Relaxed structures from a DFT study of As on Ga's site at the P core of the 30° Shockley partial in GaP (F-43m)

They can include metastable forms and reference structures, such as a clean host or a free molecule. Learned potentials proposed many of the starting structures, and made any amorphous part.

The defect in the dipole's cell (AsGa287P288, charge +1, net moment 1 μB), relaxed in r2SCAN:
576
Lattice="20.6184 -18.908 0.9328 19.5518 18.908 -0.8187 0 0 15.4207" pbc="T T T"
P 12.013 9.061 -0.351
Ga 27.624 9.831 -0.275
P 16.523 5.906 -0.185
Ga 25.439 6.672 -0.198
P 18.739 9.035 -0.16
P 25.413 9.032 -0.202
Ga 14.261 9.834 -0.229
Ga 20.969 9.816 -0.153
P 14.288 12.196 -0.201
Ga 23.284 3.53 -0.094
P 23.219 5.888 -0.148
Ga 18.764 6.678 -0.149
P 20.973 12.176 -0.118
Ga 16.532 12.974 -0.128
Ga 23.194 12.959 -0.145
P 23.222 15.32 -0.072
Ga 21.179 0.383 0.047
P 16.597 15.334 -0.044
Ga 18.839 16.134 -0.018
P 12.523 -0.41 0.135
P 18.957 -0.41 0.071
As 14.685 0.465 0.099
P 16.894 -3.57 0.228
Ga 19.11 -2.771 0.182
Ga 25.829 -2.746 0.23
Ga 12.541 -2.832 0.294
P 30.427 -3.444 0.386
Ga 10.327 -6.055 0.455
Ga 30.408 -5.828 0.477
P 10.372 -3.728 0.461
P 8.078 -6.73 0.572
Ga 5.874 -2.791 0.689
Ga 32.696 -2.699 0.824
P 5.942 -0.412 0.817
Ga 3.782 0.425 0.926
P 39.65 -0.407 1.06
Ga 37.444 0.395 1.118
P 32.87 -0.355 1.228
P 4.064 2.775 1.154
Ga 6.327 3.551 1.216
P 6.383 5.911 1.315
Ga 33.164 3.599 1.441
P 33.199 5.948 1.478
Ga 8.633 6.674 1.495
P 9.257 -0.596 1.615
P 10.976 2.713 1.614
P 30.951 2.884 1.608
P 13.16 5.907 1.643
Ga 28.756 6.723 1.609
P 28.739 9.07 1.632
Ga 10.891 9.872 1.553
Ga 13.188 3.552 1.727
P 26.555 5.899 1.721
Ga 15.401 6.688 1.735
P 15.386 9.046 1.711
Ga 24.301 9.81 1.735
P 17.694 2.729 1.826
P 24.4 2.745 1.836
Ga 19.933 3.522 1.841
Ga 26.612 3.537 1.774
P 19.875 5.881 1.787
Ga 22.104 6.667 1.78
P 22.078 9.027 1.771
Ga 17.624 9.825 1.766
P 17.64 12.185 1.801
P 24.299 12.169 1.765
Ga 19.872 12.97 1.82
P 28.885 -0.39 1.881
Ga 24.533 0.387 1.935
P 19.925 15.331 1.901
Ga 22.151 16.131 1.883
P 22.318 -0.406 1.974
Ga 11.328 0.41 2.024
Ga 17.866 0.375 2.002
P 18.013 -16.144 2.122
Ga 20.235 -15.347 2.09
P 20.236 -3.55 2.117
Ga 22.461 -2.763 2.113
P 20.297 -12.986 2.167
Ga 15.862 -12.19 2.224
Ga 22.526 -12.198 2.176
P 15.867 -9.833 2.25
P 22.549 -9.836 2.205
Ga 18.09 -9.058 2.209
Ga 24.784 -9.05 2.245
P 18.07 -6.699 2.2
P 24.778 -6.688 2.221
Ga 20.293 -5.911 2.178
P 13.577 -3.592 2.248
P 26.973 -3.533 2.198
Ga 15.801 -2.878 2.192
Ga 29.206 -2.707 2.237
P 15.69 -0.537 2.164
Ga 30.94 0.626 2.24
Ga 13.609 -5.955 2.274
Ga 27.014 -5.894 2.288
Ga 9.204 -2.888 2.313
P 29.278 -9.856 2.387
Ga 11.415 -9.088 2.373
P 11.4 -6.736 2.404
P 31.533 -6.659 2.439
Ga 6.962 -5.96 2.513
Ga 33.787 -5.906 2.649
P 6.987 -3.604 2.563
Ga 7.229 0.399 2.634
P 33.842 -3.545 2.733
Ga 36.108 -2.776 2.825
P 2.747 -0.407 2.856
Ga 0.544 0.403 2.915
P 36.342 -0.418 3.027
Ga 34.147 0.361 3.124
P 7.499 2.717 3.13
P 34.249 2.752 3.326
Ga 32.094 6.714 3.426
Ga 9.769 3.458 3.476
Ga 29.884 3.693 3.547
P 9.772 5.844 3.451
P 29.855 6.016 3.538
P 12.014 9.051 3.504
Ga 12.008 6.675 3.552
Ga 14.258 9.834 3.628
Ga 27.63 9.829 3.577
P 14.347 2.73 3.675
P 27.723 2.756 3.695
Ga 16.583 3.53 3.742
P 16.525 5.888 3.674
P 23.224 5.888 3.705
Ga 18.76 6.673 3.709
Ga 25.444 6.679 3.654
P 18.741 9.032 3.694
P 25.414 9.037 3.652
Ga 20.971 9.818 3.702
P 14.28 12.199 3.656
P 20.983 12.18 3.735
Ga 16.524 12.974 3.731
Ga 23.208 12.969 3.709
Ga 27.799 0.374 3.825
P 21.063 2.741 3.779
Ga 23.282 3.529 3.756
P 16.58 15.333 3.821
P 23.264 15.335 3.779
Ga 18.819 16.131 3.841
P 19.001 -0.412 3.923
P 25.601 -0.404 3.903
Ga 21.21 0.385 3.894
P 21.336 -16.139 4.011
Ga 23.572 -15.339 4.022
Ga 19.126 -2.772 4.04
Ga 14.46 0.383 3.976
Ga 16.904 -15.352 4.066
P 16.961 -12.988 4.136
P 23.64 -12.979 4.106
Ga 19.183 -12.201 4.103
P 19.199 -9.839 4.135
Ga 21.426 -9.052 4.13
P 21.411 -6.691 4.115
Ga 16.964 -5.949 4.144
Ga 23.643 -5.908 4.135
P 16.927 -3.597 4.111
P 23.587 -3.549 4.064
Ga 25.818 -2.754 4.093
P 12.229 -0.426 4.055
Ga 25.88 -12.195 4.167
P 25.914 -9.829 4.186
Ga 14.757 -9.066 4.191
P 14.74 -6.711 4.187
P 28.171 -6.661 4.24
P 30.441 -3.44 4.236
Ga 12.439 -2.785 4.154
P 12.543 -9.851 4.27
Ga 28.157 -9.038 4.289
Ga 10.259 -5.911 4.321
Ga 30.413 -5.826 4.329
P 10.223 -3.516 4.333
P 8.061 -6.723 4.428
Ga 5.941 -2.788 4.537
P 6.196 -0.42 4.63
Ga 32.733 -2.73 4.667
Ga 3.945 0.398 4.748
Ga 31.009 0.623 4.722
P 39.587 -0.408 4.929
Ga 37.384 0.397 5
P 4.09 2.761 5
P 33.061 -0.411 5.073
Ga 6.342 3.538 5.057
P 6.392 5.903 5.158
Ga 33.185 3.605 5.277
P 33.206 5.952 5.334
Ga 8.638 6.673 5.34
P 30.987 2.869 5.425
Ga 10.892 9.871 5.404
P 10.937 2.674 5.495
P 13.149 5.876 5.502
Ga 28.752 6.732 5.49
P 28.739 9.077 5.495
Ga 13.186 3.508 5.575
Ga 26.602 3.542 5.609
P 19.884 5.889 5.641
P 26.551 5.904 5.576
Ga 15.391 6.673 5.585
Ga 22.109 6.67 5.633
P 15.383 9.035 5.564
P 22.078 9.027 5.626
Ga 17.622 9.818 5.619
Ga 24.299 9.805 5.591
P 24.29 12.162 5.626
P 29.061 -0.339 5.726
P 17.724 2.747 5.684
P 24.391 2.746 5.691
Ga 19.95 3.532 5.698
P 17.642 12.179 5.652
Ga 19.873 12.969 5.67
P 19.929 15.33 5.745
Ga 22.155 16.135 5.723
P 22.297 -0.407 5.847
Ga 17.879 0.395 5.821
Ga 24.501 0.388 5.817
Ga 20.224 -15.344 5.948
P 15.678 -0.413 5.854
P 17.999 -16.143 5.98
P 20.292 -12.983 6.024
Ga 22.52 -12.19 6.032
Ga 20.292 -5.91 6.04
P 20.235 -3.55 5.983
Ga 15.781 -2.775 5.996
Ga 22.457 -2.763 5.975
Ga 15.868 -12.188 6.079
P 15.869 -9.831 6.112
P 22.549 -9.829 6.06
Ga 18.092 -9.061 6.074
Ga 24.785 -9.043 6.102
P 18.074 -6.705 6.073
P 24.784 -6.679 6.076
Ga 13.616 -5.936 6.112
Ga 27.023 -5.88 6.141
P 13.578 -3.574 6.056
P 26.994 -3.515 6.05
Ga 29.234 -2.674 6.085
Ga 11.163 0.371 6.054
P 29.279 -9.857 6.238
Ga 11.417 -9.086 6.197
P 11.407 -6.735 6.195
P 31.531 -6.659 6.294
Ga 6.95 -5.974 6.38
Ga 9.156 -2.89 6.381
Ga 33.783 -5.904 6.513
P 6.951 -3.626 6.457
P 33.829 -3.542 6.611
P 2.77 -0.401 6.648
Ga 36.092 -2.764 6.692
Ga 0.564 0.402 6.723
Ga 7.08 0.413 6.684
P 36.274 -0.402 6.924
Ga 34.061 0.42 7.047
P 7.457 2.742 7.007
P 9.152 -0.596 7.064
P 34.237 2.784 7.193
Ga 9.745 3.476 7.332
P 9.762 5.856 7.306
Ga 32.087 6.721 7.279
Ga 29.891 3.589 7.381
P 29.871 5.948 7.385
Ga 12.004 6.677 7.398
P 12.014 9.053 7.355
Ga 27.62 9.826 7.435
P 14.369 2.746 7.534
P 27.704 2.773 7.54
P 16.532 5.901 7.528
Ga 25.439 6.67 7.512
P 25.41 9.028 7.509
Ga 14.26 9.83 7.479
P 14.288 12.194 7.508
Ga 27.876 0.421 7.619
P 21.065 2.743 7.64
Ga 16.595 3.547 7.589
Ga 23.284 3.53 7.616
P 23.22 5.888 7.563
Ga 18.765 6.679 7.562
P 18.74 9.036 7.55
Ga 20.969 9.816 7.557
P 20.971 12.176 7.592
Ga 16.532 12.973 7.582
Ga 23.191 12.958 7.566
P 23.215 15.319 7.638
P 25.66 -0.392 7.731
P 16.597 15.333 7.667
Ga 18.839 16.133 7.693
P 18.962 -0.4 7.782
Ga 14.621 0.405 7.776
Ga 21.179 0.386 7.759
P 21.342 -16.14 7.856
Ga 16.904 -15.349 7.929
Ga 23.577 -15.341 7.864
P 16.885 -3.546 7.938
P 23.597 -3.542 7.918
Ga 19.103 -2.758 7.893
Ga 25.828 -2.744 7.941
P 12.47 -0.442 7.854
P 16.962 -12.985 7.994
P 23.643 -12.981 7.951
Ga 19.184 -12.201 7.963
Ga 25.884 -12.203 8.013
P 19.204 -9.839 7.996
P 25.915 -9.835 8.037
Ga 14.747 -9.056 8.045
Ga 21.43 -9.05 7.988
P 14.724 -6.695 8.041
P 21.417 -6.688 7.972
Ga 16.942 -5.91 7.988
Ga 23.649 -5.902 7.99
Ga 12.49 -2.81 7.995
P 12.525 -9.829 8.125
Ga 28.155 -9.041 8.14
P 28.168 -6.664 8.095
P 30.426 -3.442 8.095
Ga 10.315 -6.064 8.164
Ga 30.407 -5.826 8.184
P 10.347 -3.747 8.17
P 8.069 -6.74 8.282
Ga 5.864 -2.789 8.399
Ga 32.697 -2.698 8.534
P 5.908 -0.411 8.532
Ga 3.759 0.425 8.638
P 39.65 -0.407 8.771
Ga 37.444 0.394 8.828
P 32.871 -0.354 8.938
P 4.056 2.774 8.863
Ga 6.319 3.551 8.921
P 6.38 5.911 9.023
Ga 33.164 3.6 9.151
P 33.199 5.95 9.188
Ga 8.63 6.676 9.196
P 9.21 -0.602 9.327
P 10.977 2.707 9.319
P 30.951 2.886 9.318
Ga 28.757 6.726 9.32
P 28.742 9.073 9.342
Ga 10.889 9.878 9.252
Ga 13.199 3.55 9.407
P 13.156 5.908 9.351
P 26.557 5.901 9.432
Ga 15.398 6.688 9.437
P 15.386 9.047 9.421
Ga 24.301 9.811 9.445
P 24.401 2.747 9.547
P 17.719 2.752 9.542
Ga 26.613 3.538 9.485
P 19.883 5.891 9.498
Ga 22.109 6.672 9.49
P 22.08 9.03 9.481
Ga 17.624 9.826 9.475
P 17.64 12.185 9.512
P 24.297 12.169 9.475
Ga 19.872 12.971 9.531
P 28.885 -0.389 9.591
Ga 24.53 0.389 9.649
Ga 19.947 3.535 9.554
P 19.925 15.332 9.613
Ga 22.151 16.131 9.596
P 22.313 -0.403 9.69
Ga 11.291 0.386 9.693
Ga 17.86 0.401 9.706
P 18.013 -16.145 9.832
Ga 20.235 -15.348 9.801
P 20.232 -3.543 9.828
Ga 22.458 -2.76 9.825
P 15.648 -0.395 9.763
P 20.298 -12.988 9.878
Ga 15.863 -12.188 9.934
Ga 22.526 -12.198 9.886
P 22.551 -9.836 9.916
Ga 18.087 -9.048 9.922
P 18.066 -6.684 9.912
P 24.779 -6.688 9.932
Ga 20.291 -5.904 9.89
P 13.573 -3.564 9.938
P 26.974 -3.533 9.909
Ga 15.774 -2.757 9.862
Ga 29.207 -2.706 9.947
Ga 30.941 0.627 9.95
P 15.867 -9.83 9.96
Ga 24.785 -9.05 9.955
Ga 13.611 -5.928 9.979
Ga 27.015 -5.893 9.997
Ga 9.189 -2.891 10.018
P 29.276 -9.854 10.093
Ga 11.417 -9.081 10.083
P 11.404 -6.729 10.111
P 31.533 -6.654 10.144
Ga 6.958 -5.962 10.222
P 6.977 -3.609 10.273
Ga 7.212 0.395 10.338
Ga 33.787 -5.904 10.357
P 33.842 -3.544 10.443
Ga 36.108 -2.776 10.535
P 2.742 -0.408 10.574
Ga 0.541 0.402 10.63
P 36.343 -0.418 10.739
Ga 34.148 0.362 10.835
P 7.488 2.716 10.835
P 34.249 2.752 11.036
Ga 32.096 6.717 11.136
Ga 9.753 3.468 11.155
P 9.765 5.853 11.154
P 29.856 6.018 11.249
Ga 11.995 6.703 11.237
P 12.009 9.071 11.206
Ga 29.885 3.694 11.257
Ga 14.258 9.84 11.334
Ga 27.632 9.831 11.287
P 14.336 2.771 11.383
P 27.724 2.757 11.406
Ga 16.583 3.544 11.442
P 16.526 5.899 11.382
P 23.227 5.891 11.416
Ga 18.763 6.679 11.417
Ga 25.446 6.68 11.365
P 18.742 9.037 11.405
P 25.416 9.039 11.363
Ga 20.973 9.821 11.413
P 14.281 12.204 11.366
P 20.985 12.183 11.446
Ga 16.525 12.976 11.441
Ga 23.21 12.97 11.42
Ga 27.8 0.374 11.536
P 21.068 2.745 11.492
Ga 23.287 3.531 11.469
P 16.581 15.335 11.532
P 23.267 15.336 11.492
P 18.984 -0.402 11.633
P 25.602 -0.404 11.614
Ga 14.43 0.428 11.619
Ga 21.202 0.39 11.609
Ga 18.82 16.131 11.553
P 21.335 -16.14 11.723
Ga 23.57 -15.339 11.732
Ga 19.118 -2.76 11.748
P 12.22 -0.418 11.739
Ga 16.905 -15.352 11.776
P 16.962 -12.987 11.845
P 23.641 -12.979 11.816
Ga 19.184 -12.201 11.812
P 19.2 -9.838 11.842
Ga 21.427 -9.052 11.839
P 21.412 -6.691 11.824
Ga 16.952 -5.909 11.842
Ga 23.644 -5.908 11.845
P 16.899 -3.538 11.789
P 23.587 -3.549 11.773
Ga 12.437 -2.776 11.846
Ga 25.818 -2.754 11.803
Ga 25.88 -12.194 11.875
P 25.915 -9.829 11.896
Ga 14.758 -9.059 11.899
P 14.738 -6.7 11.891
P 28.172 -6.661 11.95
P 30.442 -3.44 11.946
P 12.545 -9.847 11.98
Ga 28.157 -9.038 11.997
Ga 10.261 -5.909 12.026
Ga 30.413 -5.826 12.038
P 10.225 -3.513 12.036
P 8.062 -6.72 12.137
Ga 5.945 -2.788 12.25
P 6.203 -0.42 12.346
Ga 32.734 -2.73 12.377
Ga 31.01 0.624 12.431
Ga 3.95 0.398 12.463
P 39.587 -0.408 12.645
Ga 37.384 0.397 12.713
P 4.091 2.761 12.71
P 33.062 -0.411 12.782
Ga 6.342 3.54 12.763
P 6.392 5.905 12.869
Ga 33.185 3.605 12.987
P 33.207 5.953 13.044
Ga 8.636 6.676 13.048
P 30.987 2.869 13.135
Ga 10.89 9.875 13.114
P 10.917 2.706 13.186
Ga 13.128 3.593 13.213
P 13.133 5.939 13.194
Ga 28.752 6.733 13.2
P 28.74 9.079 13.205
Ga 26.604 3.542 13.321
P 26.552 5.904 13.287
Ga 15.391 6.688 13.288
Ga 22.11 6.671 13.343
P 15.383 9.047 13.273
P 22.08 9.029 13.336
Ga 17.624 9.824 13.329
Ga 24.302 9.809 13.301
P 24.296 12.166 13.337
P 29.063 -0.34 13.436
P 24.393 2.746 13.404
P 17.718 2.753 13.391
Ga 19.952 3.534 13.408
P 19.882 5.89 13.351
P 17.643 12.183 13.363
Ga 19.875 12.971 13.381
Ga 22.159 16.136 13.435
P 15.642 -0.413 13.53
Ga 17.881 0.407 13.543
Ga 24.501 0.387 13.528
P 19.932 15.332 13.457
P 22.295 -0.408 13.557
P 18 -16.143 13.691
Ga 20.225 -15.345 13.659
P 20.292 -12.984 13.733
Ga 22.521 -12.191 13.742
Ga 20.292 -5.911 13.747
P 20.232 -3.55 13.686
Ga 15.773 -2.803 13.722
Ga 22.456 -2.764 13.683
Ga 11.197 0.412 13.724
Ga 15.868 -12.187 13.788
P 15.869 -9.83 13.818
P 22.551 -9.829 13.77
Ga 18.09 -9.055 13.775
Ga 24.787 -9.044 13.812
P 18.069 -6.694 13.765
P 24.786 -6.68 13.786
Ga 13.616 -5.946 13.82
P 13.572 -3.578 13.754
P 26.996 -3.516 13.76
Ga 29.235 -2.675 13.796
P 29.279 -9.855 13.949
Ga 11.417 -9.087 13.907
P 11.406 -6.734 13.903
Ga 27.025 -5.881 13.852
P 31.531 -6.656 14.005
Ga 6.958 -5.969 14.09
Ga 9.177 -2.883 14.086
Ga 33.783 -5.902 14.224
P 6.968 -3.617 14.169
P 33.829 -3.541 14.322
Ga 36.091 -2.764 14.403
P 2.779 -0.401 14.364
Ga 0.57 0.403 14.437
Ga 7.115 0.417 14.389
P 36.272 -0.401 14.636
P 7.461 2.747 14.716
P 9.21 -0.584 14.774
Ga 34.06 0.42 14.758
P 34.237 2.784 14.903
Ga 9.74 3.488 15.043
P 9.761 5.864 15.019
Ga 32.087 6.719 14.989
Ga 29.891 3.588 15.092
P 29.87 5.947 15.095
Ga 11.999 6.689 15.114
P 14.305 2.873 15.171
Ga 27.878 0.42 15.328
P 21.062 2.739 15.35
P 27.705 2.772 15.251
Ga 16.595 3.555 15.291
P 25.662 -0.393 15.44
P 21.344 -16.139 15.568
Ga 16.904 -15.348 15.639
Ga 23.58 -15.342 15.575
P 23.597 -3.544 15.626
P 16.961 -12.985 15.703
P 23.644 -12.981 15.663
Ga 19.184 -12.2 15.67
Ga 25.885 -12.204 15.725
P 19.203 -9.838 15.698
P 25.916 -9.835 15.749
Ga 21.43 -9.051 15.696
P 21.417 -6.69 15.679
Ga 16.947 -5.933 15.693
Ga 23.649 -5.904 15.699
P 12.524 -9.831 15.835
Ga 14.747 -9.063 15.755
P 14.723 -6.702 15.75
P 28.168 -6.665 15.807
Ga 28.157 -9.042 15.853
